[hybrid DFT (HSE06)] Sr₂HgAsSb [Cmc2₁], ε_biax = -0.5% in the (001) plane: theoretical electronic band gap = 0.47 eV
[HSE06@PBE] CaZnO₂ [Pmmn]: theoretical electronic band gap = 4.21 eV
[PBEsol+DMFT] HoFe₃Cu₂ [P6/mmm] (remark: 4f levels left out): theoretical electronic band gap = 0.00 eV
[DFT (LDA)] CH₇N₇O₄ [Pc], ε_biax = +2.4% in the (001) plane: theoretical electronic band gap = 2.23 eV
[DFT (PBEsol)] Ba5Ga6 [P-6m2], on the lattice of Ba5Al6: theoretical electronic band gap = 0.00 eV
[DFT (r2SCAN)] HgN₄H₈Cl₂ [C2/m], cell parameters taken from ZnN₄H₈Cl₂: theoretical electronic band gap = 3.39 eV
[hybrid DFT (HSE06)] Mg₂Zn₂S₃Te [R3m]: theoretical electronic band gap = 1.26 eV
[DFT (PBEsol)] MgHg4STe4 [I-4m2]: theoretical electronic band gap = 0.00 eV
[GAM] VHfTaS₆ [R3]: theoretical electronic band gap = 0.00 eV
[AM05] MgInCl₅ [Immm]: theoretical electronic band gap = 2.05 eV
[DD-r²SCANH] CS₁₄ [R-3m]: theoretical electronic band gap = 4.60 eV
[DFT (r2SCAN)] HfZr₃O₈ [C2/m]: theoretical electronic band gap = 4.13 eV
[PBEsol+DMFT] L12 FePd₃ [Pm-3m], pressurized to 5 GPa: theoretical electronic band gap = 0.00 eV [experimental value: FePd3 (Pm-3m) at ambient pressure: band gap = 0 eV (a metal, no gap)]
[r²SCAN0] FeTeCl7 [P1], at 8 GPa: theoretical electronic band gap = 3.42 eV
[HSE06+D3(BJ)] Sn₂VReS₈ [Imm2] (remark: doubtful): theoretical electronic band gap = 0.37 eV
[DFT (PBEsol)] Ti₂Ir₃CuSi₄ [P-4m2], cell parameters taken from Zr₂Ir₃CuSi₄: theoretical electronic band gap = 0.00 eV
[PBE0] GaB4As3PSb [P1], +2% biaxial strain in the (100) plane: theoretical electronic band gap = 2.11 eV
[TPSS] SnTe2 [P63mc]: theoretical electronic band gap = 0.00 eV
[hybrid DFT (HSE06)] La₈Pt₂Se₂TeS₃ [C2/m], ε_biax = -2.25% in the (100) plane: theoretical electronic band gap = 0.00 eV
[vdW-DF-cx] Pb₄S₃Te [C2/c]: theoretical electronic band gap = 0.43 eV
[HSE12s] Sn3Cd3SSe5 [P3m1], on the lattice of Pb3Cd3SSe5: theoretical electronic band gap = 1.04 eV
[HSE12+SOC] Li₂ThBi₂ [P-3m1]: theoretical electronic band gap = 0.19 eV
[r²SCANh] In₄PAsSb₂ [C2]: theoretical electronic band gap = 0.64 eV
[AM05] UCu₂P₂ [P-3m1]: theoretical electronic band gap = 0.00 eV